First-principles data

compound & system & functional & remark & result \\
\hline
initially bare W(110) after adding 14.2 F per nm² & one impact of a neutral 15 eV Ar atom, incident along the normal, aimed at a point 0.1 Å from the middle of the widest gap between the top atoms, on a line that passes 1.92 Å from F 1.6 Å above the top and 1.74 Å from F 1.2 Å above the top, slab at 0 K, depths below the host's highest atom, negative above it & r2SCAN molecular dynamics & one trajectory, not a mean & r(projectile–nearest atom) at t = 1.3 fs 3.26 Å; r(projectile–nearest atom) at t = 8.9 fs 2.77 Å; r(projectile–nearest atom) at t = 16.6 fs 2.36 Å; r(projectile–nearest atom) at t = 24.4 fs 2.09 Å; r(projectile–nearest atom) at t = 35 fs 2.00 Å; r(projectile–nearest atom) at t = 41.5 fs 1.84 Å \\
rearranged form of amorphous Si3N4 with NH2 and NH & one impact of a neutral 25 eV H atom, incident along the normal, aimed at a point 0.1 Å from the highest Si atom, on a line that passes 0.60 Å from H 0.7 Å above the top and 0.66 Å from N at the top, slab at 0 K, depths below the host's highest atom, negative above it & r2SCAN molecular dynamics & one trajectory, not a mean; a learned potential made the glass & r(projectile–nearest atom) at t = 5.9 fs 0.98 Å; r(projectile–nearest atom) at t = 7 fs 1.00 Å; r(projectile–nearest atom) at t = 11.2 fs 1.16 Å; r(projectile–nearest atom) at t = 15.5 fs 0.79 Å; r(projectile–nearest atom) at t = 15.7 fs 0.77 Å; r(projectile–nearest atom) at t = 18.1 fs 1.91 Å \\